Compound; Method; Remark; Thermochemical threshold Eth(0 K) [eV]
gas-phase dissociative electron attachment e⁻ + Si(nBu)Cl3 → SiCl3⁻ + nBu; PBE0-D3(BJ)//ωB97X-D3(BJ); not checked against measurements; 0.95
gas-phase DEA reaction YF2 + e⁻ → YF + F⁻; B2GP-PLYP-D3(BJ)//ωB97X-D3(BJ); not checked against measurements; 2.91
gas-phase dissociative ionization e⁻ + ZrMe4 → ZrMe3 + CH3⁺ + 2 e⁻; r2SCAN-D4//ωB97X-D3(BJ); not checked against measurements; 13.14
gas-phase ion-pair formation e⁻ + MoCpCl2 → MoCl2⁻ + Cp⁺ + e⁻; B2GP-PLYP-D3(BJ)//ωB97X-D3(BJ); not checked against measurements; 9.78
gas-phase dissociative ionization e⁻ + InMe3(NMe3) → InMe3⁺ + NMe3 + 2 e⁻; r2SCAN-D4//ωB97X-D3(BJ); not checked against measurements; 8.59
gas-phase dissociative electron attachment e⁻ + AlH2(nPr) → AlH2⁻ + nPr; r2SCAN-D4//ωB97X-D3(BJ); not checked against measurements; 2.04
the gas-phase dissociative ionization e⁻ + Si(vinyl)F2 → Si(vinyl)F + F⁺ + 2 e⁻; PBE0-D3(BJ)//ωB97X-D3(BJ); not checked against measurements; 22.48
Cu(OH)⁻ + OH channel of dissociative attachment to Cu(OH)2 in the gas phase; B2GP-PLYP-D3(BJ)//ωB97X-D3(BJ); "not checked against measurements; the double hybrid and the other functionals disagree"; 1.35
GeH(NH2)2⁻ + NH2 channel of dissociative attachment to GeH(NH2)3 in the gas phase; B2GP-PLYP-D3(BJ)//ωB97X-D3(BJ); not checked against measurements; 2.34
ion-pair dissociation of gaseous B(NH3) into B⁻ and NH3⁺ by electron impact; CCSD(T)//ωB97X-D3(BJ); "not checked against measurements; the neutral has a lower form"; 10.36
gas-phase dissociative ionization e⁻ + AlMe(SiMe3) → Al(SiMe3) + CH3⁺ + 2 e⁻; r2SCAN-D4//ωB97X-D3(BJ); not checked against measurements; 12.51
the gas-phase dissociative ionization e⁻ + RhCl(CO) → Rh(CO)⁺ + Cl + 2 e⁻; CCSD(T)//ωB97X-D3(BJ); "not checked against measurements; a ground state's spin is unsure"; 11.14